At the r²SCAN+rVV10 level, W(CO)6 adsorbed on OH-terminated amorphous SiO2 (4.1 OH nm⁻²) (coverage 0.69 per nm², intact) (remark: one small patch, and a learned potential made the glass; the surface is metastable, as it has a lower form) shows a deformation energy of the surface of 0.15 eV, a deformation energy of the adsorbate of 0.06 eV, an interaction energy of the deformed adsorbate and surface of -0.98 eV and a nonlocal dispersion term of the adsorption energy of -0.50 eV.